compound	space group	case	functional	remark	result	observed
InAlP2	P-4m2	neutral Cu interstitial, 32-atom cell, from the pure elements	WC	doubtful: it includes the strain energy of another functional's geometry	energy of formation 1.6 eV	-
Al1 Ga4 In1 N6	No. 8	-	HSE06@PBE	-	theoretical Eg 2.7 eV	-
zinc-blende Si0.5Ge0.5	-	-	WC	-	theoretical Eg 0.5 eV	Si0.5Ge0.5 (alloy, amorphous): optical gap = 1.43 eV (film, hydrogenated a-Si,Ge:H, about 50 at.% Ge, magnetron sputtered, Tauc plot)
ordered MgS0.5Te0.5	No. 156	(11-20)-oriented surface, film thickness 6.4 Å	PBEsol	-	EA 3.1 eV	-
ordered Sn0.5Ge0.5Bi2Se4	No. 8	two-dimensional crystal, 1-layer	PBE+D3(BJ)	-	mean nearest-neighbor separation 2.825 Å; vertical distance between the top and bottom atoms 10.67 Å; lattice constant a 4.100 Å; b-axis length 7.089 Å	-
beta-tungsten diphosphide	-	-	PBE	-	near-Fermi-level density of states (DOS, window half-width ≈ 0.2 eV) 0.185 states/eV per atom	-
ordered Li4Sr0.5Ca0.5B2O6	No. 10	-	PBE	-	effective mass of electrons 0.60 mₑ	-
C1 Si3	No. 115	neutral C vacancy defect, 32-site supercell	PBEsol	-	near-Fermi-level density of states (DOS, window half-width ≈ 0.4 eV) 0.255 states/eV per atom	-
ordered Hf0.5Zr0.5Sn0.5Ge0.5O4	No. 6	-	PBEsol	-	harmonic average of the effective mass of holes over crystal directions 1.729 mₑ; Voigt–Reuss–Hill shear modulus 100.9 GPa; Hill-averaged Young's modulus 261.6 GPa; maximum phonon frequency at Γ (simulation cell) 779.5 cm^-1; mixing enthalpy with respect to P2/m HfSn2GeO8 and P2/m HfZr2GeO8 -0.755 meV/atom; ν_VRH 0.296	-
PbAl2HfO6	P-3m1	-	LDA	-	theoretical lowest direct band-gap energy E_dir 1.550 eV	-
MgZnO2	R-3m	Ni substituting for Zn, 1 in 7	LDA	-	M_tot per cell 1.999 μ_B; maximum local spin moment 1.498 μ_B	-
Hf1 S1 Se1	No. 160	two-dimensional crystal, 1-layer	SevenNet-l3i5+D3(BJ) (machine-learned potential)	-	energy of cleavage 0.4 J/m^2	-
ordered Si0.5Ge0.25Sn0.25	No. 160	(11-20)-oriented surface, hydrogen-terminated film, 6.1 Å thick	HSE06	-	ionization energy 5.1 eV	-
MgMnO3	R-3	-	PBEsol	-	theoretical largest gap near EF 1.846 eV; theoretical E_gap (HOMO-LUMO) 1.846 eV	-
ordered Si0.3Ge0.7	No. 160	neutral Ge on the Si site (site 3 of 3), supercell of 40 atoms, under silicon-rich conditions	vdW-DF2	doubtful: it includes the strain energy of another functional's geometry	energy of formation 0.0 eV	-
WN	P63mc	-	PBEsol	-	near-Fermi-level density of states (DOS, window half-width ≈ 0.2 eV) 0.672 states/eV per atom; mean magnitude of the group velocity on the Fermi surface 4.001 10⁵ m/s	-